RuCp2 adsorbed on bare TiN(100), coverage 0.86 per nm², intact | r²SCAN+rVV10 (remark: this method missed its lab check) | adsorption energy (negative if bound) -0.74 eV
α-cristobalite SiO2(101) slab with single (Q3) silanols at a coverage of 4.9 nm⁻², Ge atom (bonded to 2 Cl, and to O of the surface) of intact adsorbed GeCl2, coverage 0.61 per nm² | PBEsol ΔSCF on r²SCAN+rVV10 geometries (remark: its lab check passed, but had no case like this; a 3p hole stands in for the 3d one) | core-level Ge 3d5/2 binding energy (from the vacuum level of the adsorbate-free surface, calibrated to one measured line) 37.24 eV
amorphous Si3N4, surface groups: 4.3 NH2/nm² + 4.3 NH/nm², bis(ethylcyclopentadienyl)ruthenium adsorbed on a full inhibitor layer of acetic acid (bound by AcOH + NH2* → C2H3O2* + NH3; 4.3 per nm²), less one molecule per cell,, 1.16 nm² cell, gas at 10 Pa | transition-state theory on r²SCAN+rVV10 (remark: not checked against measurements; one patch of a glass that a learned potential made; the slab has a lower form; with estimated vibrations) | log10 of the equilibrium fractional coverage by the intact molecule, ignoring reactions (250 °C) -5.8
gas-phase dissociative ionization e⁻ + RuCpEt(CO)2 → RuCpEt(CO)⁺ + CO + 2 e⁻ | r²SCAN-D4//ωB97X-D3(BJ) (remark: not checked against measurements) | thermochemical threshold energy at 0 K 8.82 eV
H-covered Ge(110), neutral C atom on Ge's site, 1.36 nm² cell | HSE06-D3(BJ)//r²SCAN+rVV10 (remark: r2SCAN+rVV10 missed its lab check) | segregation energy from the sixth atomic layer to the top atomic layer (negative if favourable) -1.70 eV | segregation energy from the sixth atomic layer to the second atomic layer (negative if favourable) -0.46 eV | segregation energy from the sixth atomic layer to the third atomic layer (negative if favourable) -0.10 eV | segregation energy from the sixth atomic layer to the fourth atomic layer (negative if favourable) -0.04 eV
Ge transport along the Σ7 symmetric tilt grain boundary of fcc Al (boundary plane (321), tilt axis [-111]) | RPBE (remark: the same calculation in r2SCAN missed its lab check) | segregation energy from its most stable site in bulk Al (negative if bound) -0.26 eV
clean W(110), tricarbonyl(cycloheptatriene)molybdenum adsorbed on a full inhibitor layer of aniline (bound by aniline → C6H6N* + ½ H2; 2.0 per nm²), less one molecule per cell,, 1.48 nm² cell, gas at 10 Pa | transition-state theory on optB88-vdW//r²SCAN+rVV10 (remark: not checked against measurements; the adsorbed molecule has taken so much charge that it has all but reacted; with estimated vibrations) | log10 of the equilibrium fractional coverage by the intact molecule, ignoring reactions (250 °C) 0.0
molybdenum (Mo) (space group No. 229), substitutional V on the Mo site at the 1/2⟨111⟩ 71° mixed dislocation, Burgers vector 1/2⟨111⟩, line along ⟨111⟩, glide plane (110), one defect per 8.1 Å of line | DFT (PBEsol) (remark: the same calculation in r2SCAN missed its lab check in other metals) | binding energy to the dislocation (positive if they attract) 0.31 eV